Computed values

AgCoB (P4/nmm) was studied in PET-OMat-S (machine-learned potential), where its elastic constant C44 equals 42.92 GPa, its Poisson's ratio (Hill average) equals 0.309, its longitudinal speed of sound in a polycrystal equals 5.132 km/s, its transverse speed of sound in a polycrystal equals 2.696 km/s and its elastic Debye temperature equals 397.8 K.
the cesium indium hydride CsInH4 (No. 216) was studied in hybrid DFT (HSE06), where its elastic constant C44 equals 3.06 GPa, its Poisson's ratio (Hill average) equals 0.249, its longitudinal speed of sound in a polycrystal equals 2.004 km/s, its transverse speed of sound in a polycrystal equals 1.159 km/s and its elastic Debye temperature equals 133.3 K.
Within DFT (PBEsol), In3BSb4 (I-42m) is found to have an elastic constant C44 of 34.31 GPa, a Poisson's ratio (Hill average) of 0.282, a Vickers hardness (empirical estimate) of 4.023 GPa, a longitudinal speed of sound in a polycrystal of 3.845 km/s, a transverse speed of sound in a polycrystal of 2.119 km/s and an elastic Debye temperature of 227.6 K.
Within MACE-MPA-0 (machine-learned potential), YPtAs (P-6m2) is found to have an elastic constant C44 of 41.16 GPa, a Poisson's ratio (Hill average) of 0.328, a longitudinal speed of sound in a polycrystal of 4.285 km/s, a transverse speed of sound in a polycrystal of 2.168 km/s and an elastic Debye temperature of 264.1 K.
the cadmium mercury zinc selenide Cd5HgZn2Se8 (No. 156) was studied in PET-OMAD-S (machine-learned potential), where its elastic constant C44 equals 14.25 GPa, its Poisson's ratio (Hill average) equals 0.360, its longitudinal speed of sound in a polycrystal equals 3.556 km/s, its transverse speed of sound in a polycrystal equals 1.661 km/s and its elastic Debye temperature equals 186.2 K.
intermetallic TiHfGa6 (No. 123) was studied in PET-OMat-S (machine-learned potential), where its elastic constant C44 equals 37.38 GPa, its Poisson's ratio (Hill average) equals 0.324, its longitudinal speed of sound in a polycrystal equals 4.106 km/s, its transverse speed of sound in a polycrystal equals 2.097 km/s and its elastic Debye temperature equals 273.9 K.
the niobium zinc gallium carbide Nb4ZnGaC2 (No. 187) was studied in SevenNet-0 (machine-learned potential), where its elastic constant C44 equals 58.15 GPa, its Poisson's ratio (Hill average) equals 0.347, its longitudinal speed of sound in a polycrystal equals 5.346 km/s, its transverse speed of sound in a polycrystal equals 2.585 km/s and its elastic Debye temperature equals 352.2 K.
Within PET-MAD-S 1.6 (machine-learned potential), intermetallic SrAlLaIn (No. 99) is found to have an elastic constant C44 of 34.99 GPa, a Poisson's ratio (Hill average) of 0.266, a longitudinal speed of sound in a polycrystal of 3.667 km/s, a transverse speed of sound in a polycrystal of 2.072 km/s and an elastic Debye temperature of 219.2 K.